Calculations on WMoCuAl5 (P4/mmm) with optB88-vdW yield an electronic density of states near the Fermi level (within about 0.4 eV) of 0.167 states/eV per atom. With HSE06@PBE, we obtain for a nanosheet of CdP₂SnS₆ (R3̄) (1 layer) a theoretical VBM–CBM gap of 2.62 eV. With rev-vdW-DF2, we obtain for As substituting for Se (site 1 of 3) in NbMoSe3Te (P3m1) (1 in 12) (remark: doubtful: the cells may differ in a second way, such as a distortion that only some of them made, so their differences needn't come from the stated change) a substitution energy E_sub of 1.20 eV. With PBE, we obtain for the (001) surface of rock-salt SrO (Fm-3m) (10.4 Å film) an average nearest-neighbor distance ⟨dNN⟩ of 2.518 Å, a slab thickness between the outermost nuclei of 7.741 Å and a shortest interatomic distance d_min of 2.505 Å. Calculations on Mo_{Zr} in ZrHf₂CN₂ (I4/mmm) (1 in 5) with LDA (remark: doubtful: it includes the strain energy of another functional's geometry) yield a substitution energy E_sub of 2.21 eV. With PBE+D3(BJ), we obtain for Sn₂ZnCdO₆ (R3) a theoretical VBM–CBM gap of 1.30 eV. Calculations on V_{N}⁰ (next to 1 Al and 3 Sc) in AlScN₂ (P3m1) (36-atom cell) with PBEsol yield a mean outward relaxation of the nearest neighbours around the defect of -0.066 Å and a displacement d_max of the most displaced host atom of 0.092 Å. Calculations on Pb_{Sb} in SbGaSe₂Te (R3m) (1 in 7) with PBE+D3(BJ) yield a lattice parameter along the a axis of 3.925 Å, a c-axis lattice parameter of 28.24 Å, an avg. dopant–NN distance (6 neighbors) of 3.025 Å and a relative change in volume per atom of 0.498 %. With PET-MAD-S 1.6 (machine-learned potential), we obtain for the (112̄0) surface of Ga₂In₂As₃Sb (R3m) (8.5 Å film) an E_surf of 0.55 J/m2. With r²SCAN+rVV10, we obtain for NbAlO₄ (Pbcn) an E_form of -3.13 eV atom⁻¹. With PBEsol, we obtain for antiperovskite InSc₃C an electronic density of states near the Fermi level (within about 0.4 eV) of 0.312 states/eV per atom. With optB88-vdW, we obtain for Ag_{In} in Cu3Au-type InPt₃ (1 in 8) an electronic density of states near the Fermi level (within about 0.4 eV) of 0.722 states/eV per atom. Calculations on the (100) surface of Cu2Sb (P4/nmm) (10.1 Å film) with WC (remark: doubtful: it includes the strain energy of another functional's geometry) yield an E_surf of 0.96 J/m2. With PBE, we obtain for the (100) surface of YBaAs (I4/mmm) (4.5 Å film) an average nearest-neighbor distance ⟨dNN⟩ of 3.028 Å, a slab thickness between the outermost nuclei of 4.445 Å and a shortest interatomic distance d_min of 2.825 Å. Calculations on NbTaO₅ (Pmn2₁) with SevenNet-l3i5 (machine-learned potential) yield an E_form of -2.69 eV atom⁻¹. With LDA, we obtain for a nanosheet of VF₄ an E_vac − E_VBM of 7.19 eV. Calculations on Inᵢ⁰ in Ga₂In₂SSe₃ (P3m1) (under -0.5% of biaxial strain in the (0001) plane, 32-atom cell) with PBE+D3(BJ) yield a theoretical largest eigenvalue gap in the neighborhood of the Fermi level of 0.444 eV and a theoretical highest occupied to lowest unoccupied eigenvalue gap of 0.000 eV. With MACE-MPA-0 (machine-learned potential), we obtain for the (11-20) surface of α-LiAlO2 (R-3m) (5.7 Å film) an E_surf of 1.82 J/m2. Calculations on a (010) film of PdSn (about 8 Å thick, with Pt for the outermost Pd) with LDA yield an electronic density of states near the Fermi level (within about 0.2 eV) of 0.504 states/eV per atom. Calculations on PdNiGaAs (Pmn21) with r2SCAN yield a lattice parameter along the a axis of 3.480 Å, a unit cell dimension b of 5.653 Å, a c-axis lattice parameter of 6.061 Å, a ρ of 8.628 g cm⁻³, an average nearest-neighbor distance ⟨dNN⟩ of 2.399 Å and a shortest interatomic distance d_min of 2.383 Å. With PBEsol, we obtain for a (110) thin film of PtNi (about 8 Å thick ({100} on the underlying cubic axes), with Al for the outermost Pt) a vacuum work function of 4.63 eV. Calculations on the (001) surface of Na3AsS4 (I-43m) (7.0 Å film) with PET-MAD-S 1.6 (machine-learned potential) yield an E_surf of 0.30 J/m2. With PBE+D3(BJ), we obtain for the (010) surface of ZnMgO₂ (Pmmn) (8.5 Å film) an electron affinity of 2.85 eV. With WC, we obtain for HgNa₂SI (P4/mmm) (remark: doubtful) an electronic density of states near the Fermi level (within about 0.4 eV) of 0.068 states/eV per atom. With HSE06@PBE, we obtain for Cs2SiCl2F4 (I4/mmm) a theoretical VBM–CBM gap of 6.99 eV. Calculations on AgNiAl (I4mm) with r2SCAN yield an electronic density of states near the Fermi level (within about 0.4 eV) of 0.386 states/eV per atom. Calculations on Bi substituting for Sb (6-fold site) in GeSb4Te4 (P-3m1) (1 in 16) with revPBE (remark: doubtful: it includes the strain energy of another functional's geometry) yield a substitution energy E_sub of -0.26 eV. Calculations on Hf₂N₂ClBr (R3m) with PBE+D3(BJ) yield a hole conductivity effective mass (directional harmonic mean) of 1.108 m_e, a Hill shear modulus of 25.60 GPa, a VRH Young's modulus of 66.63 GPa, a single-crystal elastic constant C11 of 182.9 GPa and a single-crystal elastic constant C12 of 85.97 GPa. With PBE+U+D3(BJ), we obtain for the (0001) surface of Cu₃InO₂ (R3̄m) (6.5 Å film) an electron affinity of 3.48 eV. With PET-MAD-S 1.6 (machine-learned potential), we obtain for ZnCd₂S₂Te (P1) a V/N of 26.2 Å3/atom. Calculations on Ga_{N}⁰ in wurtzite GaN (under +0.75% of biaxial strain in the (0001) plane, 36-atom cell) with PW91 (remark: doubtful: the moment doesn't fit the electron count, so bands are partly filled on this k-mesh) yield a total spin moment ms of the cell of 1.894 μ_B and a max. atomic spin moment ms of 0.331 μ_B. Calculations on diamond cubic Si (Fd3̄m) with HSEsol yield a theoretical smallest direct gap of 3.314 eV. Experimentally, it has a smallest direct gap of 3.37 eV (298 K).